Calculated properties

MnSe₂Zn in I-42d / HSE06 hybrid DFT / calculated lowest direct bandgap 2.95 eV
Z-phase CrTaN in P4/nmm / r2SCAN meta-GGA / density ρ 12.31 g/cm³ / energy above the lowest-energy combination of other phases 84 meV atom⁻¹ / energy of cohesion 6.23 eV per atom / total DOS at the Fermi energy 0.32 per eV per atom